Computed values

compound  space group  system  theory  remark  result
Hf$_{2}$TiTe$_{6}$  No. 148  2D sheet, 1L  rMS-RPBEl  doubtful: it includes the strain energy of another functional's geometry  E$_{f}$ -0.82 eV per atom
Sr$_{3}$Co$_{2}$O$_{4}$Cl$_{2}$(101) slab  No. 139  3.8-Å-thick slab  r²SCAN+rVV10  doubtful: it includes the strain energy of another functional's geometry  surface energy 0.93 J m⁻²
MgAl$_{2}$Se$_{4}$  No. 82  $\mathrm{V_{Se}}^{0}$ center, 56-atom cell, μ$_{i}$ = μ$_{i}$(pure element)  DFT-LDA  doubtful: it includes the strain energy of another functional's geometry  formation energy E$_{f}$ 3.39 eV
TlSn$_{2}$Br$_{5}$  No. 69  $\mathrm{In_{Sn}}$ center, 1/8 substitution  DD-PBE0  -  theoretical largest eigenvalue gap in the neighborhood of the Fermi level 1.394 eV; theoretical HOMO-LUMO gap 1.335 eV; M$_{tot}$ per cell 1 μ_B; largest local spin magnetic moment μ$_{spin}$ 0.355 μ_B
La$_{3}$Al$_{4}$Ge$_{2}$  No. 12  $\mathrm{Sn_{Ge}}$ center, 1/6 substitution  HSEsol  -  electronic DOS in a window of about ±0.4 eV centered on the Fermi energy 0.294 states/eV per atom
Zr$_{2}$Ge$_{3}$SiN$_{8}$  No. 44  $\mathrm{V_{N}}^{0}$ center (next to 3 Ge), 28 atoms per supercell  r2SCAN meta-GGA  -  theoretical largest eigenvalue gap in the neighborhood of the Fermi level 0.679 eV; theoretical HOMO-LUMO gap 0.000 eV
BaAlGe  No. 194  -  WC  -  electronic DOS in a window of about ±0.4 eV centered on the Fermi energy 0.507 states/eV per atom
Hf$_{3}$Zr$_{3}$B$_{3}$N$_{2}$  No. 8  -  r2SCAN meta-GGA  -  theoretical density 9.090 g/cc; ⟨d$_{NN}$⟩ 2.296 angstrom; a-axis lattice constant 5.820 angstrom; lattice parameter b 10.06 angstrom; cell length c 5.760 angstrom; conventional-cell β 109.6 degrees
BaAg$_{3}$In(100) slab  No. 107  7.5-Å-thick slab  HSE06 hybrid DFT  -  electronic DOS in a window of about ±0.2 eV centered on the Fermi energy 0.539 states/eV per atom
BeZn$_{3}$Se$_{3}$S  No. 160  -  DFT (PBEsol)  -  bulk modulus B$_{0}$ 72 GPa
Ti$_{6}$C$_{5}$(110) slab  No. 12  13.1-Å-thick slab  DFT-LDA  -  electronic DOS in a window of about ±0.2 eV centered on the Fermi energy 0.432 states/eV per atom
V$_{4}$Mo(0001) slab  No. 166  17.4-Å-thick slab  DFT-LDA  -  work function Φ 4.09 eV
Fe5RhPt2  I4/mmm  Mn substituting for Rh, 1 in 4  PBEsol+DMFT  -  largest long-lived d-shell local moment in the paramagnetic state 3.183 μ_B; max. d-shell μ$_{inst}$ 3.457 μ_B
Mg$_{2}$Sc$_{4}$Sn$_{3}$Si  No. 38  -  PET-OMat-S (machine-learned potential)  -  V/N 22.4 Å^3/atom
Ir3Se2Te4  C2/m  (100) surface, 9.7 Å film  r2SCAN meta-GGA  -  surface energy 0.84 J m⁻²
Al$_{2}$V$_{2}$O$_{7}$(001) slab  No. 15  14.5-Å-thick slab  HSE06 hybrid DFT  -  VBM depth below vacuum 6.20 eV